beta-SiC, K_Si defect, charge state +1, 2 unpaired electrons, free-carrier scattering neglected; PBEsol (partly with r2SCAN force constants) + T-matrix and Boltzmann transport (remark: the same calculation in r2SCAN missed its lab check on dopants that give free carriers; the defect's scattering is probably a little low; leaves out scattering by the defect's spin or reorientation; may not be converged in the phonon mesh); concentration of defects at which the phonon thermal conductivity at 300 K falls by 10% 1.8e+18 cm⁻³; concentration of defects at which the phonon thermal conductivity at 300 K falls by 50% 4e+19 cm⁻³